DFT results

DFT (PBEsol) gives Sc2SnSe4 in C2/m a formation enthalpy of -1.32 eV atom⁻¹. r2SCAN meta-GGA predicts that CaIr<sub>2</sub>O<sub>6</sub> in P-31m (remark: doubtful) has a formation enthalpy of -1.39 eV atom⁻¹. OFR2 predicts that CdZn<sub>2</sub>Te<sub>3</sub> in P31m (remark: doubtful: it includes the strain energy of another functional's geometry) has a formation enthalpy of -0.47 eV atom⁻¹. r2SCAN meta-GGA predicts that VWGe2Si2 in P4mm has a formation enthalpy of -0.16 eV atom⁻¹.